Simulation summary

formula & space group & theory & result \\
\hline
GaPt₆La₂Si & Pmmn & DFT (r2SCAN) & unscreened plasma frequency 3.51 eV; Fermi-surface rms average of vF 4.48 ×10⁵ m/s; product of electrical resistivity ρ and carrier mean free path λ 19.5 ×10⁻¹⁶ Ω m²; minimum plasma frequency 3.16 eV; maximum plasma frequency 3.68 eV; ρλ product along the best axis 17.8 ×10⁻¹⁶ Ω m² \\
FeNb₄Ta₅ & P4/mmm & DFT (r2SCAN) & unscreened plasma frequency 6.08 eV; Fermi-surface rms average of vF 4.67 ×10⁵ m/s; product of electrical resistivity ρ and carrier mean free path λ 6.60 ×10⁻¹⁶ Ω m²; minimum plasma frequency 3.41 eV; maximum plasma frequency 7.04 eV; ρλ product along the best axis 4.93 ×10⁻¹⁶ Ω m² \\
Ga₂Zn₄Ti₃ & C2/m & DFT (r2SCAN) & unscreened plasma frequency 3.13 eV; Fermi-surface rms average of vF 3.45 ×10⁵ m/s; product of electrical resistivity ρ and carrier mean free path λ 18.7 ×10⁻¹⁶ Ω m²; minimum plasma frequency 2.16 eV; maximum plasma frequency 4.32 eV; ρλ product along the best axis 11.1 ×10⁻¹⁶ Ω m² \\
Sr₃Ge₃Si & C2/m & DFT (r2SCAN) & unscreened plasma frequency 2.33 eV; Fermi-surface rms average of vF 3.91 ×10⁵ m/s; product of electrical resistivity ρ and carrier mean free path λ 40.1 ×10⁻¹⁶ Ω m²; minimum plasma frequency 1.15 eV; maximum plasma frequency 3.50 eV; ρλ product along the best axis 19.7 ×10⁻¹⁶ Ω m² \\
Ga₄PdIrSc₂ & Amm2 & DFT (r2SCAN) & unscreened plasma frequency 4.35 eV; Fermi-surface rms average of vF 4.95 ×10⁵ m/s; product of electrical resistivity ρ and carrier mean free path λ 13.6 ×10⁻¹⁶ Ω m²; minimum plasma frequency 3.72 eV; maximum plasma frequency 5.05 eV; ρλ product along the best axis 10.1 ×10⁻¹⁶ Ω m² \\
Zn₃Au₅ & P4/mmm & DFT (r2SCAN) & unscreened plasma frequency 7.78 eV; Fermi-surface rms average of vF 12.6 ×10⁵ m/s; product of electrical resistivity ρ and carrier mean free path λ 10.6 ×10⁻¹⁶ Ω m²; minimum plasma frequency 6.69 eV; maximum plasma frequency 8.27 eV; ρλ product along the best axis 9.42 ×10⁻¹⁶ Ω m² \\
Y3GeN2 & P63/mmc & DFT (r2SCAN) & unscreened plasma frequency 3.41 eV; Fermi-surface rms average of vF 6.70 ×10⁵ m/s; product of electrical resistivity ρ and carrier mean free path λ 29.7 ×10⁻¹⁶ Ω m²; minimum plasma frequency 1.31 eV; maximum plasma frequency 4.07 eV; ρλ product along the best axis 21.1 ×10⁻¹⁶ Ω m² \\
Pt5Ag7 & Pm & DFT (r2SCAN) & unscreened plasma frequency 5.08 eV; Fermi-surface rms average of vF 6.39 ×10⁵ m/s; product of electrical resistivity ρ and carrier mean free path λ 13.1 ×10⁻¹⁶ Ω m²; minimum plasma frequency 4.12 eV; maximum plasma frequency 6.20 eV; ρλ product along the best axis 8.68 ×10⁻¹⁶ Ω m² \\
Cu₄PdZr & F-43m & DFT (r2SCAN) & unscreened plasma frequency 2.89 eV; Fermi-surface rms average of vF 4.08 ×10⁵ m/s; product of electrical resistivity ρ and carrier mean free path λ 26.0 ×10⁻¹⁶ Ω m² \\
Ga₂V₃N & P4₁32 & DFT (r2SCAN) & unscreened plasma frequency 1.35 eV; Fermi-surface rms average of vF 1.45 ×10⁵ m/s; product of electrical resistivity ρ and carrier mean free path λ 43.0 ×10⁻¹⁶ Ω m² \\
In₆Ca₅ & Immm & DFT (r2SCAN) & unscreened plasma frequency 4.69 eV; Fermi-surface rms average of vF 7.69 ×10⁵ m/s; product of electrical resistivity ρ and carrier mean free path λ 18.6 ×10⁻¹⁶ Ω m²; minimum plasma frequency 2.75 eV; maximum plasma frequency 5.41 eV; ρλ product along the best axis 14.4 ×10⁻¹⁶ Ω m² \\
NpRh2Si2 & I4/mmm & DFT (r2SCAN) & unscreened plasma frequency 3.50 eV; Fermi-surface rms average of vF 3.82 ×10⁵ m/s; product of electrical resistivity ρ and carrier mean free path λ 16.6 ×10⁻¹⁶ Ω m²; minimum plasma frequency 3.15 eV; maximum plasma frequency 4.11 eV; ρλ product along the best axis 12.9 ×10⁻¹⁶ Ω m² \\